* substrate-free HfO2 film with a thickness of 8 cation layers, cut parallel to the (011) plane of the polar Pca21 crystal, polar axis along c, 4 H2O adsorbed on each surface and 1 H⁺ transferred from the positive to the negative surface per 37 Å² cell: r2SCAN+rVV10 (remark: not checked against measurements) bulk-referenced out-of-plane strain between cation planes 4 and 5 (labeled from the face with positive bound polarization charge) 0.7 %, bulk-referenced out-of-plane strain between cation planes 5 and 6 (labeled from the face with positive bound polarization charge) -0.5 %, bulk-referenced out-of-plane strain between cation planes 6 and 7 (labeled from the face with positive bound polarization charge) 1.4 %